Calculated properties

According to PET-MAD-S 1.6 (machine-learned potential), RbLi₂InCl₆ [No. 148] has a shear modulus (VRH average) of 7.40 GPa, an E_Hill of 19.45 GPa, a c11 of 38.04 GPa, a c12 of 12.29 GPa, a c13 of 8.89 GPa and a c33 of 25.08 GPa.